Simulation summary

1. Cu(CH3C(CH2)CH3) adsorbed on Al/Cu-terminated θ-CuAl2(101): optB88-vdW//rev-vdW-DF2 (remark: the same calculation in rev-vdW-DF2 missed its lab check) formation energy referenced to solid Cu and gas-phase CH4 and H2 2.62 eV